First-principles data

[r2SCAN] AlN, Zr_Al-Sc_Al pair, charge +1, atom: Zr with 4 N at 2.03 to 2.06 Å, part of the defect: Bader charge of Zr (ground state) = 2.25 e
[r2SCAN] monoclinic ZrO2 [P21/c], Hf on Zr's site next to Ti on Zr's site, charge 0: Bader charge of Zr (one atom 4.5 Å from the defect's centre) = 2.66 e, Bader charge of Zr (one atom 4.6 Å from the defect's centre) = 2.66 e, Bader charge of O (one atom 6.0 Å from the defect's centre) = -1.36 e
[r2SCAN on r2SCAN+rVV10 geometries] clean Ge(100)-p(2×2) with buckled dimers, Zr atom (bonded to 4 N, and to 2 Ge of the surface) of intact adsorbed Zr(NMe2)4, surface coverage 0.78 nm⁻²: Bader charge of Zr (ground state) = 2.28 e
[r2SCAN] orthorhombic Hf₀.₅Zr₀.₅O₂ film between (001)-oriented tungsten electrodes, with 6.0 extra oxygen atoms per square nanometer, Zr atom (bonded to 6 O at 2.03 to 2.24 Å; 3.5 Å from the defect's centre; 3.2 Å into the orthorhombic Hf0.5Zr0.5O2 from the electrode's outer plane that the polarization points towards) at N on O's site (in the electrode's outer plane that the polarization points towards) in a stack (remark: one small model of the interface; the stack has a lower, rebuilt form; includes a wider rearrangement of the stack; atoms move off their sites): Bader charge of Zr (ground state) = 2.61 e, gain of electrons on the atom with a core hole (in the bands within about 1 eV of the Fermi level) = 0.81
[r2SCAN+rVV10] Zr adatom on a free-standing InSe monolayer containing a single top-layer Se vacancy, adsorption from the upper side, relaxed: Bader charge of Zr = 1.31 e, Hirshfeld moment of Zr = 0.00 μB, net spin moment = 0.0 μB, shortest Zr-Se distance = 2.70 Å, shortest Zr-In distance = 2.84 Å
[r2SCAN] HfZrO₄ [Pc], Hᵢ-Ta_Hf pair, polar orthorhombic phase, Hf and Zr in alternate (001) planes, charge 0, atom: Zr with 7 O at 2.05 to 2.36 Å and 1 H at 2.15 Å, 2.2 Å from the defect: Bader charge of Zr (ground state) = 2.64 e, change in the Bader charge of Zr (from the perfect crystal) = -0.03 e
[r2SCAN] cubic IrAl [Pm3̄m], vacancy-mediated migration of Zr, substitutional on the Al site, paired with V_Al: Bader charge of Zr (at the transition state) = 1.76 e, magnetic moment of Zr (at the transition state) = 0 μB, relaxation volume (at the transition state) = 9.0 Å³, shortest Zr-Ir distance (at the transition state) = 2.47 Å
[r2SCAN] hexagonal TiB₂ [P6/mmm], vacancy-mediated migration of Zr, substitutional on the Ti site, paired with V_Ti: Bader charge of Zr (in the lowest state) = 1.68 e, magnetic moment of Zr (in the lowest state) = 0 μB, relaxation volume (in the lowest state) = 4.1 Å³, shortest Zr-B distance (in the lowest state) = 2.40 Å, shortest Zr-Ti distance (in the lowest state) = 3.01 Å
[r2SCAN] Zr substituting for W in amorphous Ta₄₀W₃₅Si₂₅, sample mean, one value per site (remark: a learned potential made the glass): Bader charge of Zr = 1.17 e, Bader volume of Zr = 13.6 Å³, magnetic moment of Zr = 0 μB, distance from Zr to its nearest atom = 2.54 Å